compound & case & theory & remark & result \\
\hline
Si(111), with one H on each top Si atom & etch step (*Si)3Si(NH2) + HCl(g) → (*Si)2SiCl(NH2) + *SiH (HCl breaking the Si-Si back bond), 1.15 nm² cell & HSE06-D3(BJ)//r2SCAN+rVV10 with a CCSD(T) cluster correction & not checked against measurements & E$_{ads}$ of the reactant (negative if bound) -0.24 eV; relative energy of the product (separated reactants = 0) 0.09 eV \\
amorphous SiO$_2$ with an OH coverage of 4.1 nm⁻² & etch step (*O)2SiF2 + HF(g) → (*O)SiF3 + *OH (HF breaking the Si-O back bond, with a neighbouring group of the surface as the proton's relay), initial bond lengths at one Si site: Si–F 1.58 and 1.58 Å, Si–O 1.59 and 1.61 Å, cell area 1.45 nm² & ωB97M-V//r2SCAN+rVV10 with a CCSD(T) cluster correction & not checked against measurements; one patch of a glass that a learned potential made; one site of one small amorphous model; the surface is metastable, as it has a lower form & reactant adsorption energy before reaction (negative means binding) -0.55 eV \\